Simulation summary

With r2SCAN, we obtain for Ca₂As₂O₇ in P-1 a density of 3.83 g/cm³, an energy above the convex hull of competing phases of 16 meV atom⁻¹ and an E_coh per atom of 4.97 eV atom⁻¹.

With the study of adsorption in HSE06 (starting from r2SCAN's structures), we obtain for the (111) surface of Mo2BeB in Amm2 (remark: on one of two sides that nearly tie) a CO adsorption energy (HSE06) of -1.919 eV.

With HSE06, we obtain for Ba4RuO6 in R-3c a computed energy gap of 1.88 eV.

With r2SCAN, we obtain for a (100)-oriented antiperovskite Sc₃InN surface (remark: on the Sc2N side of (100), with the saddle 1.80 eV below the gas) a dissociative adsorption barrier of gas-phase N₂ (r2SCAN) of 0.00 eV.

Calculations on a (100)-oriented TiB surface in Pnma (slab: large) with r2SCAN yield an adsorption energy of CO calculated with the r²SCAN functional of -3.44 eV.

With HSE06, we obtain for Ra₂La₂O₅ in Cmce an atomic volume of 18.1 A^3/atom.

Calculations on ZnInAsSe in R3m with HSE06 with spin-orbit coupling where it matters, averaged at 300 K, over all directions yield an avg. mh* at the HSE06 level of 0.28 mₑ.

With r2SCAN, we obtain for beta-Yb₂Si₂O₇ a formation energy per atom of -3.30 eV atom⁻¹.

Calculations on Cu₃Ge in Pm-3m with r2SCAN yield a formation energy per atom of 0.03 eV atom⁻¹.

Calculations on W₅Mo₇ in P2/m with r2SCAN, for its lowest face yield a surface energy of 3.23 J/m² and an electron work function of 4.69 eV.

With PBEsol, we obtain for Sr₃MgZr₄(AsO₄)₈ in Cm a shear modulus of elasticity of 27 GPa and a Young's modulus of 70 GPa.

Calculations on ScHf₂Sn in Cmcm with r2SCAN yield a density of 9.28 g/cm³, an energy above the convex hull of competing phases of -23 meV atom⁻¹, an E_coh per atom of 5.46 eV atom⁻¹ and a density of states at the Fermi energy of 0.53 per eV per atom.

Calculations on ZnGeO₃ in C2/c with r2SCAN yield an ε∞ (r2SCAN) of 3.73.

With the study of adsorption in HSE06+D4 (starting from r2SCAN's structures), we obtain for the (01-11) surface of Ba7Nb4MoO20 in P3m1 a CO adsorption energy (HSE06+D4) of -0.70 eV.

Calculations on BaPr2CuO5 in P4/mbm with r2SCAN+rVV10 (remark: 4f moments left out; the magnetic order is undecided) yield a net magnetic moment μ of 0.11 μB/atom.

Calculations on a (0001)-oriented SmLu₃ surface in P6₃/mmc with RPBE yield a RPBE adsorption energy of H of -0.88 eV, a RPBE adsorption energy of O of -3.39 eV and a RPBE adsorption energy of H relative to that of O of 2.52 eV.